First-principles data

LAK ΔSCF on r2SCAN geometries gives an In atom (with a share of the trapped electrons; neighbours O at 2.08, 2.23, 2.41 and 2.45 Å; nearest metal Ga at 2.70 Å; 1.87 Å from the defect) at an O vacancy (charge 0; the missing O was bonded to 1 In and 2 Ga; nearest metals Ga at 1.5 Å, In at 1.9 Å, Ga at 2.4 Å, In at 3.2 Å and Ga at 3.6 Å) in amorphous In-Ga oxide (In:Ga = 1:2) (remark: not checked against measurements; a learned potential made the glass) an In 3d BE shift vs. mean In BE of the defect-free film of -0.03 eV.